First-principles data

(010)-oriented GaAl4PAs4 surface [#44], slab thickness = 10.0 Å
functional: TASK
VBM depth below vacuum: 5.67 eV

Na2ZrCl6 [#148], 2D sheet, 2-layer slab
functional: r2SCAN+D3(BJ)-ATM
VBM depth below vacuum: 8.50 eV

(100)-oriented Pb2FeTaO6 surface [#87], slab thickness = 11.2 Å
functional: r2SCAN
remark: not the ground state
VBM depth below vacuum: 5.52 eV

PbZrF6 [Cmme], (110) surface, 15.6 Å film
functional: r2SCAN+rVV10
VBM depth below vacuum: 8.64 eV

FrPbSb [C2/m], (010) surface, 9.2 Å film
functional: r2SCAN
VBM depth below vacuum: 2.97 eV

KHSe3 [P-1], (100) surface, 12.6 Å film
functional: PBEsol
VBM depth below vacuum: 4.69 eV

(010)-oriented Ga4NP2As surface [#8], slab thickness = 3.7 Å
functional: r2SCAN+D4
VBM depth below vacuum: 5.89 eV

(110)-oriented CdHgS2 surface [#122], slab thickness = 8.3 Å
functional: LDA
VBM depth below vacuum: 5.97 eV

(010)-oriented In2AlNP2 surface [#44], slab thickness = 3.9 Å
functional: PBEsol
VBM depth below vacuum: 4.52 eV

Lu2O3 [R-3c], (10-11) surface, 9.2 Å film
functional: HSE06
VBM depth below vacuum: 5.97 eV

Yb2Si2O7, (110) film, about 11 Å thick, with S for the outermost O
functional: HSE06
remark: 4f levels left out
VBM depth below vacuum: 7.56 eV

(11-20)-oriented CdZn3Se2Te2 surface [#156], slab thickness = 8.4 Å
functional: PBEsol
VBM depth below vacuum: 5.48 eV

ScGeTaO6 [P42nm], (100) surface, 9.3 Å film
functional: r2SCAN
VBM depth below vacuum: 8.08 eV

Mg6S5Se [C2/m], (010) surface, 5.5 Å film
functional: r2SCAN
VBM depth below vacuum: 4.81 eV

InAl2NP2 [Imm2], (100) surface, 3.8 Å film
functional: HSE12s
VBM depth below vacuum: 6.39 eV

YScIn2N4 [I-4m2], (100) surface, 11.8 Å film
functional: PBEsol
VBM depth below vacuum: 4.02 eV

(001)-oriented pyroxene-type BiGaO3 surface, slab thickness = 5.0 Å
functional: PBEsol
VBM depth below vacuum: 5.11 eV

(11-20)-oriented Mg2Pb2SnS5 surface [#166], slab thickness = 7.9 Å
functional: TASK
VBM depth below vacuum: 5.01 eV

(100)-oriented Cs2VF4 surface [#139], slab thickness = 10.6 Å
functional: HSE06
remark: not the ground state
VBM depth below vacuum: 2.56 eV

BiInSb2Te6, 2D sheet
functional: HSE06
remark: doubtful
VBM depth below vacuum: 5.35 eV

GaAl2N3, (010) film, about 14 Å thick ({110} on the underlying cubic axes), with In for the outermost Al
functional: vdW-DF3-opt1
VBM depth below vacuum: 5.53 eV

Y5SbBi4 [Immm], (100) surface, 4.4 Å film
functional: HSE06
VBM depth below vacuum: 4.52 eV

(11-20)-oriented AgAlSe2 surface [#156], slab thickness = 7.4 Å
functional: optB88-vdW
VBM depth below vacuum: 6.00 eV

(10-11)-oriented Ca3N2 surface [#164], slab thickness = 17.8 Å
functional: WC
VBM depth below vacuum: 2.44 eV